We ran r2SCAN on Fe3Co5 (P4/mmm) and found that its interband contribution to ε_2 at 3 eV is 20 and its interband contribution to ε_2 at 5 eV is 4.4.
We ran r2SCAN on monoclinic CaAu2P (Cm) and found that its interband contribution to ε_2 at 3 eV is 23 and its interband contribution to ε_2 at 5 eV is 5.5.